Simulation summary

r2SCAN meta-GGA gives Y₂Ir₃PtAl₄ (No. 115) a bare Drude plasma energy of 4.29 eV, a lowest principal unscreened plasma frequency of 3.80 eV, a lowest plasmon energy ħω_pl of 17.65 eV, a solar absorptivity of the opaque material of 41 %, a luminous transmittance T_lum for a 10 nm thin film of 25 % and a width of the hyperbolic region of 0.00 eV. r2SCAN meta-GGA gives IrPtB (No. 11) an ε2^inter(3 eV) of 10 and an ε2^inter(5 eV) of 10. r2SCAN+U gives BiFeSbO₆ (No. 147) a C11 of 279 GPa, a C12 of 125 GPa, a C13 of 112 GPa, a C33 of 188 GPa, a C44 of 89.0 GPa and a C14 of 1.1 GPa. r2SCAN+rVV10 gives Ba₃Si₂P₄ (No. 15) a shear modulus μ of 20.8 GPa, a modulus of elasticity in tension of 54.7 GPa, a lateral contraction ratio ν of 0.32, a calculated density of 4.11 g/cm^3, a bulk modulus −V(∂P/∂V) of 44.7 GPa and a universal anisotropy factor AU of 1.9. r2SCAN+U gives NiV2(PO4)3 (P-1) a Ni 3d PDOS per atom integrated over occupied states of 8.2, an occupied Ni 3d band center relative to the valence band maximum of -4.65 eV, a V 3d PDOS per atom integrated over occupied states of 3.0, an occupied V 3d band center relative to the valence band maximum of -3.57 eV, a P 3p PDOS per atom integrated over occupied states of 1.0 and an occupied P 3p band center relative to the valence band maximum of -7.08 eV. r2SCAN+U predicts that BaCdNiF₆ (No. 163) has a μ_0M_s of 0.16 T. r2SCAN+rVV10 predicts that Ba3MgUS6 (R-3c) has a Ba 5p PDOS per atom integrated over occupied states of 6.0, an occupied Ba 5p band center relative to the valence band maximum of -13.05 eV, a U 6d PDOS per atom integrated over occupied states of 2.5, a U 5f PDOS per atom integrated over occupied states of 2.9, an occupied U 5f band center relative to the valence band maximum of -1.08 eV and a S 3p PDOS per atom integrated over occupied states of 5.1. r2SCAN+rVV10 gives Bi₂SbS₄I (No. 12) an absolute value of the nuclear quadrupole coupling constant of antimony of 61.5 MHz, a max. NQR freq. (Sb) of 17.9 MHz, an electric field gradient Vzz at I of 27.3 ×10²¹ V/m², a (Vxx − Vyy)/Vzz at the I site of 0.92, an absolute value of the nuclear quadrupole coupling constant of iodine of 454 MHz and a max. NQR freq. (I) of 122 MHz.